Q: What does HSE06 with spin–orbit coupling give for electrons as charge carriers in Zn8Se7S (F-43m)?
A: The absolute Seebeck coefficient S(T = 600 K) at doping level N = 1e+18 cm⁻³ is -338 uV/K, the absolute Seebeck coefficient S(T = 600 K) at doping level N = 1e+19 cm⁻³ is -157 uV/K and the absolute Seebeck coefficient S(T = 600 K) at doping level N = 1e+20 cm⁻³ is -47 uV/K.